We ran r2SCAN+D4 on rhombohedral gallium(III) fluoride in R$\bar{3}$ and found that its magnetic moment is 0.00 μB/atom.

We ran r2SCAN+D4 on TaTeSe in C2/m and found that its magnetic moment is 0.00 μB/atom.

When rhombohedral CrMn$_2$O$_6$Sb in R3 is calculated with r²SCAN, the magnetic moment is 0.00 μB/atom.

When fluorite-type copper dialuminide is calculated with GGA-PBE, the magnetic moment is 0.00 μB/atom.